reaction Ir(EtCp)(chd)* → Ir(EtCp)* + chd* on Ir(111) precovered with 5.6 CO per nm², 1.61 nm² cell, chd: 1,3-cyclohexadiene by RPBE//rev-vdW-DF2 (remark: the barrier may be too high, as the path starts above the reactants' lowest state; DFT didn't follow the whole path; the reactant is unbound in this method, so this means little) => activation energy from the adsorbed reactant 2.05 eV
loss of CH₃ from adsorbed Ti(CH₃)Cl₃, giving TiCl₃* and CH₃*, on Al-terminated Al₃Ti(110) already carrying 7.1 CH₃ per nm², 1.4 nm² of surface per periodic cell by optB88-vdW//rev-vdW-DF2 (remark: the same calculation in rev-vdW-DF2 missed its lab check on clean surfaces' barriers; an adsorbed state may be short-lived; the layer has a lower arrangement that the search missed; the saddle has no imaginary mode on a rigid slab; the program warned about an electronic state; the search may have missed a lower arrangement of the layer; the layer is metastable; a lower path may have been missed) => activation energy from the adsorbed reactant 1.38 eV